Simulation summary

With DFT-r2SCAN, we obtain for Li2NbSe2 in P-4m2 (+2.4% biaxial strain in the (001) plane) a strain component in the direction normal to (001) of -2.067 %.
With DFT-PBEsol, we obtain for Sr₂HfSnO₆ in I4/m (+3% isotropic strain within the (001) plane) a strain component in the direction normal to (001) of -1.611 %.